gaseous Ti(tBu)Cl3⁺ (doublet, cation of: (tert-butyl)trichlorotitanium) was studied in ωB97X-D3(BJ) (remark: the ion is at best metastable), where its Ti-C distance (center to ligand) equals 2.243 Å, its shortest Ti-Cl distance (center to ligand) equals 2.129 Å, its longest Ti-Cl distance (center to ligand) equals 2.146 Å, its smallest C-Ti-Cl angle equals 103 degrees, its largest C-Ti-Cl angle equals 119 degrees and its smallest Cl-Ti-Cl angle equals 108 degrees. Within ωB97X-D3(BJ), the gas-phase ligand exchange TiI4 + Al(C2H5)3 → Ti(C2H5)I3 + Al(C2H5)2I is found to have a Ti-C distance (new bond in the first product) of 2.01 Å, a Ti-C Mayer bond order (new bond in the first product) of 1.17, a Hirshfeld charge on the Ti in the first product of 0.27 e, a Al-I distance (new bond in the second product) of 2.47 Å, a Al-I Mayer bond order (new bond in the second product) of 1.15 and a Hirshfeld charge on the Al in the second product of 0.51 e. gaseous Ti(nBu)(NMe2)3 was studied in PBE0-D3(BJ), where its Ti-C distance (centre to ligand) equals 2.117 Å, its Ti-N distance (centre to ligand) equals 1.889 Å, its intrinsic atomic orbital charge on the central Ti equals 1.31 e and its Bader charge on the central Ti equals 2.05 e. Within ωB97X-D3(BJ), the Ti(CH₃)Cl₃ + AlH₃ → TiHCl₃ + AlH₂(CH₃) ligand-exchange transition state in the gas phase (singlet PES, step 2/2) is found to have a Ti-C distance (bond that the reaction breaks) of 2.34 Å, a Ti-C Mayer bond order (bond that the reaction breaks) of 0.57, a Al-H distance (bond that the reaction breaks) of 1.71 Å, a Al-H Mayer bond order (bond that the reaction breaks) of 0.41, a Ti-H distance (bond that the reaction forms) of 1.78 Å and a Ti-H Mayer bond order (bond that the reaction forms) of 0.54. gaseous Ti(tBu)Cl3 was studied in PBE0-D3(BJ), where its Ti-C distance (centre to ligand) equals 2.042 Å, its Ti-Cl distance (centre to ligand) equals 2.192 Å, its intrinsic atomic orbital charge on the central Ti equals 1.23 e and its Bader charge on the central Ti equals 1.97 e. Within ωB97X-D3(BJ), the reactant complex of the gas-phase ligand exchange Ti(CH3)2Cp2 + AlH3 → TiH(CH3)Cp2 + AlH2(CH3) (multiplicity: singlet) is found to have a Ti-C distance (bond that the reaction breaks) of 2.17 Å, a Ti-C Mayer bond order (bond that the reaction breaks) of 0.91, a Al-H distance (bond that the reaction breaks) of 1.60 Å, a Al-H Mayer bond order (bond that the reaction breaks) of 0.94, a Ti-H distance (bond that the reaction forms) of 4.79 Å and a Ti-H Mayer bond order (bond that the reaction forms) of 0.00. gaseous Ti(CF3)Cl3 (name: trichloro(trifluoromethyl)titanium) was studied in ωB97X-D3(BJ), where its Ti-C distance equals 2.119 Å, its Ti-Cl distance (center to ligand) equals 2.154 Å, its C-Ti-Cl angle equals 104 degrees and its Cl-Ti-Cl angle equals 115 degrees. gaseous Ti(nPr)(OMe)3 was studied in PBE0-D3(BJ), where its Ti-C distance (centre to ligand) equals 2.081 Å, its Ti-O distance (centre to ligand) equals 1.782 Å, its intrinsic atomic orbital charge on the central Ti equals 1.44 e and its Bader charge on the central Ti equals 2.19 e. Within ωB97X-D3(BJ), the gas-phase insertion transition state [Ti(CH₃)Cl₃···SiH₂]‡ leading to Ti(SiH₂CH₃)Cl₃ (reaction path with spin multiplicity 1) is found to have a Ti-C distance (breaking bond) of 2.03 Å, a Ti-C Mayer bond order (breaking bond) of 1.13, a Ti-Si distance (forming bond) of 3.92 Å, a Ti-Si Mayer bond order (forming bond) of 0.03, a Si-C distance (forming bond) of 2.84 Å and a Si-C Mayer bond order (forming bond) of 0.12. Within ωB97X-D3(BJ), the gas-phase proton-transfer reaction Ti(CH₃)Cl₃ + HCl → TiCl₄ + CH₄ is found to have a Ti-C distance (reacting bond in the first reactant) of 2.01 Å, a Ti-C Mayer bond order (reacting bond in the first reactant) of 1.20, a Hirshfeld charge on the Ti in the first reactant of 0.45 e, a H-Cl distance (reacting bond in the second reactant) of 1.28 Å and a H-Cl Mayer bond order (reacting bond in the second reactant) of 0.99. gaseous TiEtCl3⁻ (doublet, anion of: trichloro(ethyl)titanium) was studied in ωB97X-D3(BJ), where its Ti-C distance (center to ligand) equals 2.095 Å, its shortest Ti-Cl distance (center to ligand) equals 2.304 Å, its longest Ti-Cl distance (center to ligand) equals 2.313 Å, its smallest C-Ti-Cl angle equals 100 degrees, its largest C-Ti-Cl angle equals 109 degrees and its smallest Cl-Ti-Cl angle equals 109 degrees. gaseous TiMe3 (name: trimethyltitanium) was studied in ωB97X-D3(BJ), where its Ti-C distance (center to ligand) equals 2.091 Å and its C-Ti-C angle equals 118 degrees.